At the DFT-r2SCAN level, CaMg4Sn5 (P4/mmm) shows an average volume of calcium atoms by Bader partitioning of 15.6 Å^3, an average volume of magnesium atoms by Bader partitioning of 7.9 Å^3 and an average volume of tin atoms by Bader partitioning of 40.0 Å^3.
According to DFT-r2SCAN, Y$_3$Ni$_2$Ga$_2$ (Pbcm, #57) has an E$_f$ of -0.59 eV/atom.
At the r²SCAN+rVV10 level, KTc2O2F9 (P2/c) shows an effective hole mass in the layer plane of 10 m_e, a hole density-of-states effective mass of 12 m_e, a VB effective density of states at room temperature of 1e+21 per cm³, a ΔE to next VB (same spin) of 0.00 eV and a ΔE to VB top of opposite spin of 2.37 eV.
According to DFT-r2SCAN, TmAgGe (P$\bar{6}$2m, #189) has a reflectance at 450 nm of 46 %, a reflectance at 550 nm of 46 %, a reflectance at 633 nm of 48 % and a reflectance at 650 nm of 49 %.
According to DFT-r2SCAN, YMg$_2$Ga$_6$ (P6/mmm, #191) has a shear modulus of 23.1 GPa, a Young's modulus of 61.7 GPa, a Poisson's ratio of 0.34, a theoretical density of 5.42 g/cm³, a modulus of hydrostatic compression of 56.9 GPa and an A^U of 2.6.
At the DFT-r2SCAN level, LaCu$_{12}$Be (Fm$\bar{3}$c, #226) shows an Im ε$_{inter}$ at ħω = 3 eV of 12 and an Im ε$_{inter}$ at ħω = 5 eV of 4.6.
At the r²SCAN+rVV10 level, Li2PtBr6 (P-31m) shows an in-plane electron effective mass m*$_{ab}$ of 3.9 m_e and an electron mass parallel to the c-axis of 1.6 m_e.
According to DFT-HSE06, EuMg$_5$Bi$_2$Sb$_2$ (P$\bar{3}$m1, #164) has a calculated band gap of 0.50 eV.
At the DFT-r2SCAN level, LiBa$_3$IrO$_6$ (C2/c, #15) shows an E$_f$ of -2.27 eV/atom.
According to r²SCAN+U, MnRhSnO$_6$ (P4$_2$nm, #102) has a distance to the convex hull of 80 meV/atom, a theoretical density of 6.47 g/cm³ and a formation energy with SOC of -1.543 eV/atom.
According to DFT-r2SCAN, CsBiO2 (C2/c) has a m$_e$* of 1.10 m_e.
According to r²SCAN+rVV10, RhAuBi$_4$ (P4/mmm, #123) has an average volume of rhodium atoms by Bader partitioning of 21.0 Å^3, an average volume of gold atoms by Bader partitioning of 25.0 Å^3 and an average volume of bismuth atoms by Bader partitioning of 28.0 Å^3.
According to r²SCAN+rVV10, AgBi$_3$Te$_5$ (C2/m, #12) has a normalized first moment of the occupied Te 5s projected density of states about the VBM of -11.07 eV, a number of electrons in occupied 5p states per Te atom of 4.4 and a normalized first moment of the occupied Te 5p projected density of states about the VBM of -2.62 eV.
According to r²SCAN+rVV10, C$_{14}$H$_{18}$N$_4$Se$_2$ (P$\bar{1}$, #2) has a hole effective mass at 27° from [11$\bar{1}$] of 3.2 m_e and a hole effective mass at 25° from the normal to the ac plane of 7.6 m_e.
At the r²SCAN+rVV10 level, ordered Ca$_4$Sb$_{2.5}$P$_{0.5}$ (I$\bar{4}$, #82) shows a maximum ρλ over the transport axes of 44.3 ×10⁻¹⁶ Ω m².
At the r²SCAN+rVV10 level, P$_2$S$_3$ (P2$_1$/c, #14) shows an effective hole mass along a direction tilted 11° from the c axis of 1.0 m_e, a hole effective mass along the b axis of 2.4 m_e and a hole mass 11° off the bc-plane normal of 3.9 m_e.
At the DFT-r2SCAN level, Pd$_2$TiSb (P4/mmm, #123) shows a bulk modulus of 155 GPa.
At the r²SCAN+U level, CaNi2TeO6 (R3) shows an in-plane electron effective mass m*$_{ab}$ of 0.47 m_e and an electron mass parallel to the c-axis of 0.50 m_e.
According to DFT-r2SCAN, BaMgSiO$_4$ (P6$_3$, #173) has an average volume of barium atoms by Bader partitioning of 25.4 Å^3, an average volume of magnesium atoms by Bader partitioning of 5.1 Å^3, an average volume of silicon atoms by Bader partitioning of 2.8 Å^3 and an average volume of oxygen atoms by Bader partitioning of 17.9 Å^3.
At the DFT-r2SCAN level, YRuAl5 (P4/mmm) shows an elastic constant C$_{11}$ of 208 GPa, an elastic constant C$_{12}$ of 34.4 GPa, an elastic constant C$_{13}$ of 57.6 GPa, an elastic constant C$_{33}$ of 193 GPa, an elastic constant C$_{44}$ of 82.2 GPa and an elastic constant C$_{66}$ of 57.3 GPa.
According to DFT-r2SCAN, LaNiAuSi$_2$ (I$\bar{4}$m2, #119) has an average net Bader charge per La atom of 1.56 e, an average net Bader charge per Ni atom of -0.26 e, an average net Bader charge per Au atom of -1.17 e and an average net Bader charge per Si atom of -0.06 e.
At the DFT-r2SCAN level, YMg$_2$Sn$_2$ (Cmcm, #63) shows a N(E$_F$) with SOC of 0.30 per eV per atom.
At the r²SCAN+rVV10 level, Na$_2$LiSb (P6$_3$/mmc, #194) shows an unsigned quadrupole coupling constant (QCC) of Li of 0.230 MHz, a highest ν$_{NQR}$(Li) of 0.115 MHz, a V$_{zz}$ at the Sb nucleus of 7.07 ×10²¹ V/m², an asymmetry parameter of the electric field gradient at Sb of 0.00, an unsigned quadrupole coupling constant (QCC) of Sb of 92.8 MHz and a highest ν$_{NQR}$(Sb) of 27.8 MHz.
According to DFT-r2SCAN, ScSeCl (P4$_2$/mmc, #131) has a r2SCAN gap without SOC of 1.47 eV.